DFT (r2SCAN) run on ZrRbKCl4Br2 [I-4, tetragonal] finished: energy of mixing from Rb2ZrCl4Br2 and K2ZrCl4Br2 in the I4/m structure = 1.399 meV/atom